DFT-r2SCAN gives Mg14ZnZr [P-6m2] a ħω_p (intraband, unscreened) of 3.97 eV, an unscreened plasma energy (minimum over polarisation directions) of 3.20 eV, a lowest plasmon excitation energy of 11.45 eV, a localized surface plasmon resonance quality factor −ε1/ε2 at 633 nm of 1.2, a solar absorptance at zero transmittance of 21 % and a luminous transmittance of a 10 nm thick film of 20 %.